DFT results

Within r²SCAN+rVV10, AcInLa2 (No. 63) is found to have a ρ_calc of 7.58 g cm⁻³, an energy relative to competing phases of 23 meV/atom, an atomization energy per atom of 4.09 eV per atom and a DOS at the Fermi level of 1.15 per eV per atom.
Within DFT-PBEsol, NaVSb2 (P-6m2) is found to have a ρ_calc of 5.67 g cm⁻³ and a DOS at the Fermi level of 0.62 per eV per atom.
AsH2Na (No. 5) was studied in r²SCAN+rVV10, where its ρ_calc equals 2.60 g cm⁻³, its energy relative to competing phases equals 56 meV/atom and its atomization energy per atom equals 2.42 eV per atom.
Within DFT-r2SCAN, NaPtSi3 (No. 107) is found to have a ρ_calc of 5.85 g cm⁻³, an energy relative to competing phases of 69 meV/atom, an atomization energy per atom of 4.47 eV per atom and a DOS at the Fermi level of 0.39 per eV per atom.
Within rev-vdW-DF2, GeI2La2 (No. 166) is found to have a ρ_calc of 5.41 g cm⁻³ and an energy relative to competing phases of -10 meV/atom.
Within r²SCAN+rVV10, InPb2Te3 (No. 164) is found to have a ρ_calc of 7.77 g cm⁻³, an energy relative to competing phases of 49 meV/atom, an atomization energy per atom of 3.15 eV per atom and a DOS at the Fermi level of 0.43 per eV per atom.
BiI2Li2 (No. 164) was studied in r²SCAN+rVV10, where its ρ_calc equals 4.75 g cm⁻³, its energy relative to competing phases equals 54 meV/atom and its atomization energy per atom equals 2.78 eV per atom.
BaHfTeSe2 (Pnma) was studied in r²SCAN+rVV10, where its ρ_calc equals 6.75 g cm⁻³, its energy relative to competing phases equals 68 meV/atom and its atomization energy per atom equals 5.08 eV per atom.